Crystal & Symmetry & System & Theory & Remark & Minimum He-Pd distance [angstrom] & He offset from the closest perfect-lattice Pd position (a vacancy) [angstrom] \\
\hline
Pd & Fm-3m & He trapped at a vacancy, He next to 12 Pd & r²SCAN & run without spin, though r2SCAN would give the crystal moments & 2.75 & 0.00 \\